Crystal  Symmetry  Case  Theory  Volume [Å³/atom]
Hf2TiNbN4  Pmn21  under biaxial strain of -1% in the (001) plane  PBE  10.8